Calculated properties

Formula, Symmetry, Case, Method, Remark, Total spin magnetic moment of the cell [μ_B], Maximum spin magnetic moment on a single atom [μ_B]
In7GaP4As4, Pmm2, "neutral P_i defect, 32-atom cell", BLYP, "doubtful: the moment doesn't fit the electron count, so bands are partly filled on this k-mesh", 0.749, 0.122
NiO, R-3m, "Pb substituting for Ni, 1 in 14", BLYP+U, -, 2, 1.732